Compound, Symmetry, Theory, Volume [Å³/atom]
Ba3AlSbO7, #107, HSE06 hybrid DFT, 14.6
PbGe2I6, #162, HSE06+D3, 36.2